Computed values

When Nd2Si2O7 (space group P2_1/c) is calculated with r2SCAN, of the electrons alone, at long wavelengths, the birefringence is 0.036 and the refractive index is 1.860.
When BiInO3 (space group Pna2_1) is calculated with r2SCAN, of the electrons alone, at long wavelengths, the birefringence is 0.091 and the refractive index is 2.335.
When Sc6WO12 (space group R-3) is calculated with HSE06, of the electrons alone, at long wavelengths, the birefringence is 0.044 and the refractive index is 2.098.
We ran HSE06, of the electrons alone, at long wavelengths on Zn3O(SO4)2 (space group Cmcm) and found that its birefringence is 0.018 and its refractive index is 1.630.
When Hf3GeO8 (space group I-42m) is calculated with HSE06, of the electrons alone, at long wavelengths, the birefringence is 0.065 and the refractive index is 2.067.
When LaTmO3 (space group Pnma) is calculated with r2SCAN, of the electrons alone, at long wavelengths, the birefringence is 0.056 and the refractive index is 2.063.
When As2O3 (space group P21) is calculated with r2SCAN, of the electrons alone, at long wavelengths, the birefringence is 0.177 and the refractive index is 1.910. As measured, As2O3 (claudetite, P21/c) has a size of the birefringence of 0.14 (greatest minus least index). As measured, As2O3 (cubic (arsenolite), Fd-3m) has a refractive index of 1.755 (single crystal, at 589 nm).
We ran r2SCAN, of the electrons alone, at long wavelengths on PrLuO3 (space group Pnma) and found that its birefringence is 0.072 and its refractive index is 2.077.